Simulation summary

formula  functional  remark  result
SiHF3_ads → SiHF2_ads + F_ads on silicon-terminated TiSi2(111) with the C54 structure  harmonic transition-state theory on RPBE//rev-vdW-DF2  a pose with a barely broken bond is lower; a lower path, on which other bonds change too, may exist  log10 of the forward rate constant in s⁻¹ (200 °C) -3.1; log10 of the forward rate constant in s⁻¹ (300 °C) -0.5; log10 of the forward rate constant in s⁻¹ (400 °C) 1.4
Ir(CH2CHCH2)2* → Ir(CH2CHCH2)(CH2CHCH)* + H* on Ir(211)  harmonic transition-state theory on optB88-vdW//rev-vdW-DF2  the same calculation in rev-vdW-DF2 missed its lab check on barriers  log10 of the forward rate constant in s⁻¹ (200 °C) 8.8; log10 of the forward rate constant in s⁻¹ (300 °C) 9.5; log10 of the forward rate constant in s⁻¹ (400 °C) 10.1; log10 of the backward rate constant in s⁻¹ (300 °C, per site at unit coverages) 6.4